Crystal  Space group  System  lab value  Theory  Remark  Result
monoclinic Mo₂ZrO₈  C2/c, No. 15  -  -  G0W0@r²SCAN  -  calculated G₀W₀ gap 4.79 eV
orthorhombic InHg₃I₄  Cmcm, No. 63  -  -  r²SCAN+rVV10  -  average volume per atom 38.1 Å³ per atom
Zn4Te3Se  P-43m  (110) surface  -  HSE06, as a correction to r²SCAN+rVV10  -  IP (HSE06) 5.71 eV; electron affinity (EA) from the HSE06 hybrid functional 3.56 eV
nickeline (NiAs)  P6₃/mmc, No. 194  (112̄0)-oriented surface, spin polarisation off  -  r²SCAN+rVV10  -  work function φ 5.00 eV
β-GaN  -  spin polarisation off  GaN (P63mc): cohesive energy = 4.48 eV per atom (printed per chemical bond, four bonds per atom pair); GaN (zincblende, F-43m): density = 6.095 g/cm³  r²SCAN+rVV10  -  ρ 6.12 g/cm^3; crystal binding energy relative to isolated atoms 4.59 eV per atom
orthorhombic Au₄Ag₄Ba₃  Immm, No. 71  (114)-oriented surface  -  DFT (r2SCAN)  -  r2SCAN molecular adsorption energy of H₂ -0.07 eV
TaReSi  Ima2  -  -  DFT (r2SCAN)  -  average volume per atom 14.9 Å³ per atom
cubic MgBa₃O  Pm3̄m, No. 221  (100)-oriented surface  -  DFT (r2SCAN)  on the Ba2O side of (100), nearest to O  dissociation barrier of adsorbed H₂ (r2SCAN) 0.22 eV; activation barrier Ea for dissociative adsorption of H₂(g) calculated with the r2SCAN functional 0.13 eV; H₂ dissociated-state energy with the fragments next to each other (r2SCAN meta-GGA) -0.02 eV; r2SCAN saddle-point energy for H₂ dissociation 0.13 eV
monoclinic Ba₂GeN  P2₁/c, No. 14  -  -  DFT (r2SCAN)  -  ρ 4.90 g/cm^3; energy above the convex hull of competing phases 55 meV/atom; crystal binding energy relative to isolated atoms 3.85 eV per atom
orthorhombic AlKSb₄  Pnma, No. 62  elements: Al and K  -  DFT (r2SCAN)  -  minimum Al/K site-exchange energy 4.40 eV
monoclinic PtSi₁₅B₈P₈  C2, No. 5  -  -  DFT (r2SCAN)  -  net magnetic moment μ 0.00 μB per atom
CsVN2  Fd-3m  -  -  DFT (r2SCAN)  -  elastic shear modulus 50 GPa; Young's modulus E 132 GPa
antifluorite K₂O  Fm3̄m, No. 225  (331)-oriented surface  -  DFT (r2SCAN)  -  surface formation energy 0.33 J m⁻²
tetragonal Al₃Os₂  I4/mmm, No. 139  -  -  DFT (r2SCAN)  -  ΔEf -0.56 eV per atom
Pb24MgSn8Te32  Cm  no spin  -  r²SCAN+rVV10  -  ρ 7.60 g/cm^3; crystal binding energy relative to isolated atoms 3.25 eV per atom
trigonal SnBaTeO₆  P312, No. 149  -  -  DFT (r2SCAN)  -  net magnetic moment μ 0.00 μB per atom